Crystal & System & Theory & Remark & Nearest-neighbour C_ads–Ir_surf distance [angstrom] & Maximum Ir-C bond length within the adsorbate [angstrom] & Longest carbon-carbon bond length in the adsorbate [angstrom] \\
\hline
Ir(MeCp)(cod) adsorbed on Ir(211) precovered with 7.7 O per nm² & 1.82 nm² cell, cod: 1,5-cyclooctadiene & rev-vdW-DF2 & an adsorbed state may be short-lived & 2.25 & 2.40 & 1.54 \\